Computed values

Calculations on a pair of neutral Co and Ag atoms in vacuum (most stable electronic state found, E = 0 for the dissociated atoms) with scalar-relativistic MP2 (remark: not checked against measurements) yield an interaction energy (0.7 Å apart) of 576.4 eV, an interaction energy (0.8 Å apart) of 337.7 eV, an interaction energy (0.9 Å apart) of 207.3 eV, an interaction energy (1 Å apart) of 131.3 eV, an interaction energy (1.2 Å apart) of 53.14 eV and an interaction energy (1.4 Å apart) of 21.58 eV. Calculations on a pair of neutral F and Si atoms in vacuum (most stable electronic state found, E = 0 for the dissociated atoms) with scalar-relativistic PBE0 (remark: not checked against measurements) yield an interaction energy (0.1 Å apart) of 9480.3 eV, an interaction energy (0.125 Å apart) of 6658.8 eV, an interaction energy (0.15 Å apart) of 4925.7 eV, an interaction energy (0.2 Å apart) of 2962.2 eV, an interaction energy (0.25 Å apart) of 1894.4 eV and an interaction energy (0.3 Å apart) of 1255.1 eV.